Computed values

amorphous InGaZnO4, O atom (bonded to 1 In and 2 Ga; 2.42 Å from the defect) at an O vacancy (charge +2; the missing O was bonded to 2 In and 1 Zn; nearest metals Zn at 2.1 Å, In at 2.2 Å, In at 2.4 Å, Ga at 3.1 Å and Ga at 3.4 Å)
functional: HSE06 on r2SCAN geometries
remark: such values missed their lab check; a learned potential made the glass
quadrupole coupling C_Q of ¹⁷O: 5.32 MHz